First-principles data

r2SCAN meta-GGA predicts that an O atom (bonded to 2 Ga and 1 Zn; 3.11 Å from the defect) at interstitial H (charge +1; as a hydroxyl; nearest metals Ga at 2.4 Å, In at 2.6 Å, Zn at 3.2 Å, Zn at 3.4 Å and Ga at 3.8 Å) in low-density a-InGaZnO4 model with ρ = 5.24 g·cm⁻³ (remark: such values missed their lab check; a learned potential made the glass; the structure isn't a minimum in HSE06; the sign means little, as η is near 1) has an electric quadrupole coupling constant C_Q of the O-17 nucleus of 5.03 MHz and an electric-field-gradient (EFG) asymmetry η of 0.91.